First-principles data

crystal & space group & system & method & remark & result \\
\hline
tetragonal CaNb2O6 & P42/mnm & (001) in-plane biaxial strain of -3.6% & rSCAN & - & electron effective mass m* 1.37 m_e \\
1T-TiSe2 & P-3m1 & at 4 GPa & GFN1-xTB (tight binding) & doubtful: it relaxed to a cell whose proportions differ from the given one's by over 8% & lowest zone-centre optic mode frequency (negative when imaginary) 135.0 cm^-1 \\
tetragonal LaCuOSe & P4/nmm & (001) in-plane biaxial strain of -1.6% & r2SCAN+D3(BJ) & - & strain energy Es 4.895 meV per atom; direction-averaged in-plane stress σip (positive for tension) -2.722 GPa \\
MgZrHg6 & P-6m2 & - & PET-OMat-S (machine-learned potential) & - & lowest zone-centre optic mode frequency (negative when imaginary) 14.18 cm^-1 \\